First-principles data

When a C atom (in C6H15O3Si; bonded to 3 H and C; one of 3 alike) of the adsorbed product of the step O-H* + Si(OEt)4 → O-Si(OEt)3* + EtOH on amorphous InGaZnO4 with 6.9 OH per nm² (coverage 0.86 per nm²) is calculated with r2SCAN on r2SCAN+rVV10 geometries (remark: one small patch, and a learned potential made the glass; the surface is metastable, as it has a lower form; the product may have lower forms), the Bader atomic charge q(C) in the electronic ground state is 0.03 e, the final-state Bader charge of C, including the core-hole charge is -1.09 e, the adsorbate's uptake of Bader electrons in response to core ionisation (overstates the charge transfer) is 0.08 and the range of initial-state C 1s core-level shifts among like atoms (max − min) is 0.41 eV.

When the Si-O pair (Si_Hf–Oᵢ) in baddeleyite-type HfO₂ (charge +1, spin 1/2, about C1 symmetry, nucleus: O with 4 Hf at 2.12 to 2.24 Å, 3.58 Å from the atom with the most spin) is calculated with r2SCAN on HSE06 geometries (remark: in a test radical the isotropic part was over 25% off the all-electron value), the isotropic ¹⁷O HFCC is -6.24 MHz and the A_dip(¹⁷O) (A∥ = A_iso + 2A_dip) is -3.98 MHz.

We ran rev-vdW-DF2//r2SCAN+rVV10 on the removal of one surface atom as SiF(g) on Si(100)-(2×1), with one OH and one H on each dimer, and every OH on the same side of the row, after replacing 1.7 OH per nm² by F (1.18 nm² cell) (remark: not checked against measurements; an upper bound) and found that its energy cost of removal at the easiest site found, with any ligands abstracted from the surface is 5.69 eV.

When W-site-doped 2H-WS₂ (P63/mmc) with an atomic ratio V/(W + V) of 2% (3.7×10²⁰ cm⁻³) (bulk layered crystal, periodic array of neutral dopants, at the undoped r2SCAN+rVV10 lattice, no spin-orbit coupling) is calculated with r2SCAN on r2SCAN+rVV10 geometries (remark: the same calculation in HSE06 missed its lab check), the Drude effective mass for an equal density of holes in the rigid bands of the undoped host is 0.712 m_e and the unscreened plasma energy of the undoped host in the rigid-band approximation at the same hole concentration is 0.844 eV.

We ran r2SCAN with semicore states on an O atom (bonded to 2 In and 2 Zn at 1.93 to 2.25 Å) in a-In-Zn-O (cation ratio In:Zn = 1:3) (defect-free, quenched sample 1) (remark: such values missed their lab check; a learned potential made the glass; the sign means little, as η is near 1) and found that its ¹⁷O quadrupole coupling C_Q (eQV_zz/h) is -2.05 MHz.

When the reaction OH* + BuPO3H2 → O2P(OH)Bu* + H2O (BuPO3H2 = butylphosphonic acid) on amorphous Al2O3 with 7.2 OH per nm² (1.11 nm² cell) is calculated with HSE06-D3(BJ)//r2SCAN+rVV10 (remark: not checked against measurements; one patch of a glass that a learned potential made; other bonds change too; the path is probably at a poor site; the slab has a lower form), the E(adsorbed products) − E(separated reactants) is -1.68 eV, the reaction energy between isolated reactants and isolated products is -0.65 eV and the desorption energy E_des of the gas-phase product is 1.03 eV.

We ran r2SCAN+rVV10 on SiH3(NMe2) adsorbed on dried amorphous SiO2, with strained, exposed Si and 1.4 free OH per nm² (coverage 0.69 per nm², intact) (remark: this method missed its lab check; one small patch, and a learned potential made the glass; the surface is metastable, as it has a lower form; at best metastable, as a reacted form is lower in r2SCAN+rVV10) and found that its adsorption energy (negative if bound) is -1.77 eV.

When WSe₂ with 4 layers in the bottom-to-top sequence AbA, CaC, AcA, CbC (sites lettered from the bottom, anions in capitals) is calculated with r2SCAN+rVV10 (remark: not checked against measurements), the energy of the valence band top at the Gamma point measured from the vacuum level above is -5.125 eV, the VBM weight on layer 1 from the bottom is 12 %, the VBM weight on layer 2 from the bottom is 38 %, the VBM weight on layer 3 from the bottom is 38 %, the VBM weight on layer 4 from the bottom is 12 % and the CBM at 0.53 of Γ→K vs. vacuum (top surface) is -3.850 eV.

When N-site Sn at an IDB* on the (10-10) plane in AlN (P6₃mc) (charge -1) is calculated with HSE06 on r2SCAN geometries (remark: not checked against measurements), the ΔE_seg (site adjacent to the fault plane, nearest position, negative = segregation favored) is 0.125 eV and the E_seg at the most stable site near the fault, negative for binding is -0.013 eV.

We ran r2SCAN meta-GGA on an C atom in an interstitial site of the asymmetric 64° (8 -9 1 12)/(3 2 -5 -18) GB in hcp Ru (site ranked 55 of 106 from the most stable by a learned potential, 0.8 solute atoms per nm²) and found that its d_min(C-Ru) is 1.91 Å, its net Bader charge of the C solute atom is -0.78 e and its Voronoi atomic volume at the carbon solute is 10.4 Å^3.

When an isolated Rb⁰–I⁰ atom pair (lowest electronic state found, relative to the separate atoms) is calculated with scalar-relativistic ωB97M-V (remark: not checked against measurements), the interatomic potential energy U(r) at r = 0.7 Å is 992.9 eV, the interatomic potential energy U(r) at r = 0.8 Å is 605.2 eV, the interatomic potential energy U(r) at r = 0.9 Å is 384.6 eV, the interatomic potential energy U(r) at r = 1 Å is 256.0 eV, the interatomic potential energy U(r) at r = 1.1 Å is 176.3 eV and the interatomic potential energy U(r) at r = 1.2 Å is 123.7 eV.

When the reaction AlHI2* → AlHI* + I* on Mo(110) is calculated with rev-vdW-DF2 (remark: this method missed its lab check), the transition-state energy referenced to the vapor-phase reactant is -4.02 eV.